Calculated properties

Crystal, Space group, System, measured, Functional, Calculated band gap [eV]
cubic KLaHfBiO₆, "F-43m, #216", -, -, MS2, 0.00
tetragonal Al₃As₂Sb, "I-4m2, #119", "ε = +1.5% along [001], all other strain components zero", -, r2SCAN+D3(BJ), 1.51
trigonal TiSSe, "P-3m1, #164", using the SnSSe cell parameters, -, DFT-LDA, 0.00
Li2AuGa, F-43m, at 5 GPa, -, WC, 0.00
wurtzite SiGe, -, -3% uniaxial deformation along [11-20], "Si0.5Ge0.5 (alloy, amorphous): optical gap 1.45 eV (film, hydrogenated a-Si,Ge:H, about 50 at.% Ge, glow discharge, Tauc plot)", vdW-DF-C09, 0.18
tetragonal BaFCl, "P4/nmm, #129", using the PbFCl cell parameters, -, PW91, 5.12
tetragonal Sr₃HfZr₂O₉, "P4/mmm, #123", -, -, revTPSS, 3.50
InS, P63/mmc, started as NiAs type, "InS (orthorhombic, Pnnm): band gap 1.9 eV", optB86b-vdW, 0.00
ilmenite-type MgTiO₃, -, -, band gap 3.7 eV (298 K), DFT (PBEsol), 3.59
trigonal YAl₂Si₂, "P-3m1, #164", under an applied pressure of 8 GPa, "YAl2Si2 (CaAl2Si2 type, P-3m1) at ambient pressure: band gap 0 eV (a metal, no gap)", DFT (PBEsol), 0.00
WTe₂, -, "2D form, uniaxial strain of +1.6% in the sheet plane, transverse to the shortest primitive vector", -, HSE06@PBE, 1.57
Sr2ZrSnO6, I4/m, -, -, r2SCAN meta-GGA, 4.48